Computed values

## (0001) hexagonal Ca5Sb3 surface [P63/mcm]
PBE results
work function Φ: 2.47 eV

## (111) cubic Pb3Bi surface [Pm-3m]
r2SCAN+rVV10 results
work function Φ: 3.96 eV

## (110) tetragonal Th2Ni2In surface [P4/mbm], without spin polarization
r2SCAN+rVV10 results
work function Φ: 3.83 eV

## (001) tetragonal PrScGe surface [I4/mmm]
r2SCAN results
work function Φ: 2.38 eV